Calculated properties

Q: What does r²SCAN give for Pd2NiSn4 (R-3m)?
A: The lattice constant a is 4.215 Å, the lattice constant c is 27.61 Å, the density is 8.753 g/cm³ and the mean distance to the nearest neighbour is 2.640 Å.

Task: estimate the r²SCAN result for trigonal Ti₂C (dititanium carbide) (#164).
Answer: formation energy -0.7 eV/atom

Task: estimate the mBEEF result for orthorhombic Y₂RuNiZn (#44) (+1% isotropic strain within the (001) plane).
Answer: density of states within about 0.2 eV of the Fermi level 0.648 states/eV per atom

Task: estimate the B3LYP result for trigonal Cd₂ZnTe₃ (#156) (+1% isotropic strain within the (0001) plane).
Answer: computed band gap 1.7 eV

Task: estimate the GW (G₀W₀@HSE06) result for trigonal CsScSe₂ (#164).
Answer: computed smallest direct gap 3.177 eV

Q: What does GGA-PBEsol give for Rb2CaThSe4 (P2/m)?
A: The electron effective mass is 0.70 m_e.

Task: estimate the r²SCAN result for monoclinic Ba₂ReH₇ (#8) (-0.8% isotropic strain within the (001) plane).
Answer: lowest optical phonon at the zone centre (negative if imaginary) 62.48 cm⁻¹, mean electronic relative permittivity 4.184 and long-wavelength refractive index (mean over directions) 2.045

Task: estimate the SG4 result for orthorhombic InGaAsSb (#25).
Answer: volume 28 Å³/atom

Q: What does r²SCAN+D3(BJ) give for orthorhombic ScAlO₂Cl₂ (#25) (remark: without LO-TO splitting)?
A: The highest zone-center phonon is 701 cm-1.

Q: What does r²SCAN give for monoclinic Rh₃NiGa₂ (#10) (constrained to the Rh₃PtGa₂ lattice)?
A: The density of states within about 0.2 eV of the Fermi level is 0.680 states/eV per atom, the spin polarisation near the Fermi level is -23.21 % and the largest spin moment on one atom is 0.880 μB.

Q: What does vdW-DF3-opt2 give for Ti5ZnAl4 (P4/mmm)?
A: The density of states within about 0.2 eV of the Fermi level is 0.944 states/eV per atom.

Q: What does r²SCAN give for hexagonal CaMg₆Sc (#187)?
A: The formation energy is 0.0 eV/atom.

Q: What does r²SCAN give for tetragonal CaRhNiSi₂ (#119)?
A: The lattice constant a is 3.986 Å, the lattice constant c is 9.972 Å, the density is 5.405 g/cm³ and the mean distance to the nearest neighbour is 2.495 Å.

Q: What does r²SCAN give for orthorhombic YWN₃ (#40)?
A: The static dielectric constant is 20.

Q: What does GGA-PBEsol give for MoRu2Si (P4/mmm)?
A: The density of states within about 0.4 eV of the Fermi level is 0.611 states/eV per atom.

Task: estimate the SevenNet-l3i5 (machine-learned potential) result for epsilon-Cu₃Sn (#59) (-0.8% isotropic strain within the (001) plane) (remark: without LO-TO splitting).
Answer: highest zone-center phonon 216 cm-1